Computed values

Hf2ZrSn3N8 [C2/m] was studied in SCAN (remark: doubtful: it includes the strain energy of another functional's geometry), where its alloy formation enthalpy from the R-3m parent compounds Hf3Sn3N8 and Zr3Sn3N8 equals 0.803 meV per atom.